- zirconia (ZrO2) in P4_2/nmc, point defect Hf_Zr, on 1 of 8 sublattice sites: DFT-PBE theoretical widest gap near the Fermi level 4.015 eV, theoretical gap between filled and empty levels 4.015 eV; vs observed: undoped ZrO2 (tetragonal, P42/nmc): band gap 5.8 eV
- ordered Sn0.5Ge0.5S in Pmc2_1, isolated sheet, layer number N = 1: rev-vdW-DF2 (remark: doubtful) electron affinity 3.71 eV
- ZrPtS2Se2 in Pm, isolated sheet, 2L: r²SCAN+D3(BJ) mean distance to the nearest neighbour 2.478 Å, height between the outermost atoms 9.026 Å, mean spacing of the layers 5.898 Å
- ordered Ga0.5Al0.5N in R3m, (11-20)-oriented surface, 4.7 Å thick film: DFT-PBEsol theoretical band gap 1.39 eV